ordered Ta<sub>0.5</sub>Nb<sub>0.5</sub>W in Pmmm by PBEsol → lowest zone-center optical phonon frequency (negative if imaginary) 146.1 cm-1
KLaO<sub>2</sub> in R-3m by PET-OMat-S+D3(BJ) (machine-learned potential) → lowest zone-center optical phonon frequency (negative if imaginary) 90.91 cm-1
InAlPAs in R3m, on the lattice of InGaPAs by SevenNet-l3i5 (machine-learned potential) → lowest zone-center optical phonon frequency (negative if imaginary) 79.38 cm-1
CoTa2O6 in C2/m by CHGNet 0.3.0 (machine-learned potential) → lowest zone-center optical phonon frequency (negative if imaginary) -157.6 cm-1
GaN in R-3m by GFN1-xTB (tight binding) → lowest zone-center optical phonon frequency (negative if imaginary) 92.87 cm-1
LaIn2SiGe in I4mm by SevenNet-0 (machine-learned potential) → lowest zone-center optical phonon frequency (negative if imaginary) 31.25 cm-1
Mg4SSeTe2 in P-42m, #111, (001)-plane biaxial strain: -1% by PBEsol → lowest zone-center optical phonon frequency (negative if imaginary) 55.87 cm-1, average high-frequency dielectric constant 5.134, directionally averaged long-wavelength refractive index 2.266
cubic BaZrO<sub>3</sub> in Pm-3m, +2.4% biaxial (110) strain at constant perpendicular cell length by PBE → lowest zone-center optical phonon frequency (negative if imaginary) 30.14 cm-1
ordered Hf<sub>0.25</sub>Ti<sub>0.75</sub>O<sub>2</sub> in Cmmm, fixed GeTi<sub>3</sub>O<sub>8</sub> cell by PBEsol → lowest zone-center optical phonon frequency (negative if imaginary) 27.91 cm-1, average high-frequency dielectric constant 6.946
Hf3Nb3C4 in P3m1 by PET-OMAD-S (machine-learned potential) → lowest zone-center optical phonon frequency (negative if imaginary) -37.44 cm-1
Ga<sub>2</sub>AlP<sub>2</sub>As in P3m1 by PBEsol → lowest zone-center optical phonon frequency (negative if imaginary) 63.42 cm-1
TiWSi<sub>4</sub> in F222 by PET-OMat-S (machine-learned potential) → lowest zone-center optical phonon frequency (negative if imaginary) 170.5 cm-1
Ti<sub>2</sub>CO<sub>2</sub> in I-4m2 by MACE-MPA-0 (machine-learned potential) → lowest zone-center optical phonon frequency (negative if imaginary) 142.8 cm-1
KS<sub>3</sub>Cl in R3m by PBEsol → lowest zone-center optical phonon frequency (negative if imaginary) -65.50 cm-1, average high-frequency dielectric constant 4.172, directionally averaged long-wavelength refractive index 2.043
ZnCu<sub>2</sub> in I4/mmm, (001) plane strained biaxially by +2% by PBE → lowest zone-center optical phonon frequency (negative if imaginary) 176.3 cm-1
ScAl<sub>2</sub>InO<sub>6</sub> in R3 by MACE-MPA-0 (machine-learned potential) → lowest zone-center optical phonon frequency (negative if imaginary) 166.3 cm-1
InAuPdSn in P3m1 by PBEsol → lowest zone-center optical phonon frequency (negative if imaginary) 83.62 cm-1
W<sub>4</sub>Mo<sub>3</sub> in Fmmm by EAM (force field) → lowest zone-center optical phonon frequency (negative if imaginary) 57.98 cm-1
In2PAs in P3m1 by PBEsol+D3(BJ) → lowest zone-center optical phonon frequency (negative if imaginary) 41.14 cm-1
TiTaAl<sub>2</sub> in P3m1 by PET-MAD-S 1.6 (machine-learned potential) → lowest zone-center optical phonon frequency (negative if imaginary) 17.51 cm-1
As<sub>2</sub>Se<sub>3</sub> in C2/m by rVV10 → lowest zone-center optical phonon frequency (negative if imaginary) 44.99 cm-1
Mg<sub>2</sub>GeSiN<sub>4</sub> in Pc by SevenNet-0 (machine-learned potential) → lowest zone-center optical phonon frequency (negative if imaginary) 164.7 cm-1
PdCoNi in P-6m2 by MACE-MPA-0 (machine-learned potential) → lowest zone-center optical phonon frequency (negative if imaginary) 69.73 cm-1
TiRe in Cmmm by PBE → lowest zone-center optical phonon frequency (negative if imaginary) 206.0 cm-1
wurtzite InSb, (0001) plane strained biaxially by -2% by PET-OMAD-S (machine-learned potential) → lowest zone-center optical phonon frequency (negative if imaginary) 32.42 cm-1
CsCdI<sub>2</sub>Br in Pmmm, [010] axis strained by +2.4%, remaining dimensions unchanged by PBEsol → lowest zone-center optical phonon frequency (negative if imaginary) 21.87 cm-1, average high-frequency dielectric constant 4.503
Ba2AgSb in Fm-3m by PBE+D3 (remark: doubtful) → lowest zone-center optical phonon frequency (negative if imaginary) 72.66 cm-1
ZrS2 in P-3m1, on the lattice of TiS2 by vdW-DF-cx → lowest zone-center optical phonon frequency (negative if imaginary) 169.5 cm-1
Sb<sub>2</sub>Te<sub>3</sub>, 2D slab, under an in-plane biaxial strain of +1% by PBE → lowest zone-center optical phonon frequency (negative if imaginary) 44.01 cm-1
ordered Hg<sub>0.25</sub>Zn<sub>0.75</sub>Te in P3m1 by PET-OMat-S+D3(BJ) (machine-learned potential) → lowest zone-center optical phonon frequency (negative if imaginary) 21.52 cm-1
ZrCuPb in P6<sub>3</sub>/mmc by PET-OMat-S (machine-learned potential) → lowest zone-center optical phonon frequency (negative if imaginary) -74.69 cm-1
Ga<sub>5</sub>PAsSb<sub>3</sub> in R3m by PET-OMat-S (machine-learned potential) → lowest zone-center optical phonon frequency (negative if imaginary) 34.35 cm-1